crystal, space group, system, functional, remark, result
trigonal TaWCrC, "P-3m1, trigonal", -, WC, -, mean density of states in a window of roughly ±0.2 eV centred on E_F 0.796 states/eV per atom
trigonal GeSi3C3Sn, "P3m1, trigonal", -, GFN1-xTB (tight binding), -, mean density of states in a window of roughly ±0.2 eV centred on E_F 0.130 states/eV per atom; isotropic shear modulus μ (Hill approximation) 71.12 GPa; E_Hill 182.7 GPa; single-crystal elastic constant C11 243.0 GPa; single-crystal elastic constant C12 79.71 GPa; single-crystal elastic constant C13 81.47 GPa
hexagonal IrCuAl6, "P-6m2, hexagonal", at 10 GPa, revPBE, -, mean density of states in a window of roughly ±0.2 eV centred on E_F 0.312 states/eV per atom
B8 aluminum arsenide, -, -, PBEsol, -, mean density of states in a window of roughly ±0.2 eV centred on E_F 0.196 states/eV per atom; average Fermi velocity 6.598 10⁵ m/s; energy relative to wurtzite 165.7 meV atom⁻¹
2H Cu3Al martensite, -, -, PBEsol, -, mean density of states in a window of roughly ±0.2 eV centred on E_F 0.316 states/eV per atom
Fe2Co3Cu3, P4mm, +3.6% biaxial strain in the (001) plane, LDA, -, mean density of states in a window of roughly ±0.2 eV centred on E_F 0.803 states/eV per atom; spin polarization near the Fermi level -57.58 %; maximum local spin moment 2.752 Bohr magnetons
MoNiSi2, P21, -, WC, -, mean density of states in a window of roughly ±0.2 eV centred on E_F 0.396 states/eV per atom
tetragonal CoCuAl2, "P4/mmm, tetragonal", under uniaxial strain of -1.5% in the [001] direction, PBE, -, mean density of states in a window of roughly ±0.2 eV centred on E_F 0.371 states/eV per atom; average Fermi velocity 5.803 10⁵ m/s; spin polarization near the Fermi level -0.23 %; maximum local spin moment 0.517 Bohr magnetons; E_strain 0.683 meV atom⁻¹; σ_uniaxial (tensile > 0) -1.062 GPa
monoclinic BaCaAl7Ga, "P2, monoclinic", ε_biax = +2% in the (010) plane, optB88-vdW, doubtful, mean density of states in a window of roughly ±0.2 eV centred on E_F 0.268 states/eV per atom
TiSi, Cmmm, -, LDA, -, mean density of states in a window of roughly ±0.2 eV centred on E_F 0.541 states/eV per atom
Cu3Au-type TiPt3, -, ε_biax = +2.4% in the (001) plane, MS2, -, mean density of states in a window of roughly ±0.2 eV centred on E_F 0.355 states/eV per atom; average Fermi velocity 2.971 10⁵ m/s
tetragonal Ru2GeSi, "P4/mmm, tetragonal", "(110) in-plane biaxial strain of +2%, no out-of-plane cell relaxation", r²SCAN, -, mean density of states in a window of roughly ±0.2 eV centred on E_F 0.169 states/eV per atom; E_strain 17.03 meV atom⁻¹; mean in-plane stress σ_∥ (positive = tensile) 10.06 GPa